Simulation summary

Fd-3m Si(100)/Cc Cu2SiS3(010) by r2SCAN+rVV10 => interface separation energy 1.10 J/m2, smallest cross-interface atomic separation 2.22 Å, interface dipole Δ -0.185 eV